Simulation summary

## Ge(001)-(2×1) with no spectator adsorbates around the reaction site, reaction B(C2H5)2* → BC2H5* + H* + C2H4(g) (β-hydride elimination; the group's β H atom goes to a surface Ge atom that is three or more bonds from its site) at the two atoms of one dimer (Ge-B(C2H5)2 and Ge-H), 2.56 nm² cell
rev-vdW-DF2//r2SCAN+rVV10 results
remark: not checked against measurements; a spin crossing wasn't calculated; the saddle covers only part of the step
overall barrier (largest rise from any state to a later one, desorption included): 2.30 eV